Crystal; Case; Method; Remark; Result
bare Cu(111); Sb atom (bonded to 3 C, and to 3 Cu of the surface) of intact adsorbed SbMe3, coverage 1.14 per nm²; PBEsol ΔSCF on r2SCAN+rVV10 geometries; not checked against measurements; core-level Sb 3d5/2 binding-energy shift (relative to Sb bonded to 3 C in gaseous SbMe3, after adding the adsorbate-free surface's work function) -0.49 eV
gaseous antimony triiodide (SbI3); Sb atom (bonded to 3 I), isolated molecule; r2SCAN ΔSCF on r2SCAN+rVV10 geometries; its lab check passed, but lacked some of these elements; "ΔBE(Sb 3d5/2) vs. gas-phase SbH3 (reference Sb bonded to 3 H) 1.05 eV; initial-state Sb 3d5/2 chemical shift referenced to Sb bonded to 3 H atoms in the free SbH3 molecule 2.16 eV; final-state component ΔE_final of the Sb 3d5/2 shift from Sb bonded to 3 H in SbH3 gas -1.11 eV"
gaseous trimethylantimony (SbMe3); Sb atom (bonded to 3 C), isolated molecule; r2SCAN ΔSCF on r2SCAN+rVV10 geometries; its lab check passed, but lacked some of these elements; "ΔBE(Sb 3d5/2) vs. gas-phase SbH3 (reference Sb bonded to 3 H) -1.17 eV; initial-state Sb 3d5/2 chemical shift referenced to Sb bonded to 3 H atoms in the free SbH3 molecule -0.68 eV; final-state component ΔE_final of the Sb 3d5/2 shift from Sb bonded to 3 H in SbH3 gas -0.49 eV"
gaseous tris(trimethylsilyl)antimony (Sb(SiMe3)3); Sb atom (bonded to 3 Si), isolated molecule; HSE06 ΔSCF on r2SCAN+rVV10 geometries; its lab check passed, but lacked some of these elements; ΔBE(Sb 3d5/2) vs. gas-phase SbH3 (reference Sb bonded to 3 H) -2.55 eV